Calculated properties

compound & symmetry & method & result \\
\hline
Ca3Ni4Ge4 & I-43m, No. 217 & r²SCAN & total magnetic moment per atom 0.00 μ_B/atom \\
Ti6ON2(112) slab & Pnnm, No. 58 & r²SCAN+rVV10 & specific surface energy 2.74 J/m2 \\